Computed values

Calculations on H_i in a-In-Ga-Zn-O (In:Ga:Zn = 10:1:1) (charge +1, as a hydroxyl whose O is bonded to Zn at 2.13 Å, In at 2.20 Å, In at 2.28 Å, with the next O 1.62 Å from H) with DFT (r2SCAN) (remark: a learned potential made the glass; this method's wavenumbers just missed their lab check) yield a harmonic O-H stretching frequency of 2950 cm-1, an O–H bond distance of 1.003 Å and a H Bader charge of 0.61 e.